Calculated properties

When melt-quenched amorphous 80SnO₂·12SiO₂·8ZnO is calculated with r²SCAN+rVV10 (remark: a learned potential made the glass), the mean Born charge (O) is -2.02 e, the mean Born charge (Si) is 3.43 e, the mean Born charge (Sn) is 4.10 e and the mean Born charge (Zn) is 2.33 e.

When amorphous Zr60Sr40 oxide is calculated with r²SCAN+rVV10 (remark: a learned potential made the glass), the mean Born charge (O) is -2.43 e, the mean Born charge (Sr) is 2.54 e and the mean Born charge (Zr) is 4.79 e.

When amorphous B61Si28Zr11 oxide is calculated with r²SCAN+rVV10 (remark: a learned potential made the glass), the mean Born charge (B) is 2.29 e, the mean Born charge (O) is -1.66 e, the mean Born charge (Si) is 3.38 e and the mean Born charge (Zr) is 4.37 e.

When melt-quenched amorphous 56.5ZrO₂·30.5HfO₂·13La₂O₃ is calculated with r²SCAN+rVV10 (remark: a learned potential made the glass), the mean Born charge (Hf) is 5.00 e, the mean Born charge (La) is 4.29 e, the mean Born charge (O) is -2.59 e and the mean Born charge (Zr) is 5.08 e.

When melt-quenched amorphous 80Ta₂O₅·14Y₂O₃·6Al₂O₃ is calculated with r²SCAN+rVV10 (remark: a learned potential made the glass), the mean Born charge (Al) is 3.20 e, the mean Born charge (O) is -2.40 e, the mean Born charge (Ta) is 5.94 e and the mean Born charge (Y) is 4.20 e.

When amorphous Hf57Ta29Zr14 oxide is calculated with r²SCAN+rVV10 (remark: a learned potential made the glass), the mean Born charge (Hf) is 5.10 e, the mean Born charge (O) is -2.51 e, the mean Born charge (Ta) is 5.90 e and the mean Born charge (Zr) is 5.21 e.

We ran r²SCAN+rVV10 on melt-quenched amorphous As₄₈Sb₁₄Se₃₈ (remark: a learned potential made the glass) and found that its mean Born charge (As) is 0.50 e, its mean Born charge (Sb) is 2.70 e and its mean Born charge (Se) is -1.64 e.

We ran r²SCAN+rVV10 on melt-quenched amorphous 65.8HfO₂·24.2Al₂O₃·9.9TiO₂ (remark: a learned potential made the glass) and found that its mean Born charge (Al) is 3.04 e, its mean Born charge (Hf) is 4.86 e, its mean Born charge (O) is -2.28 e and its mean Born charge (Ti) is 4.49 e.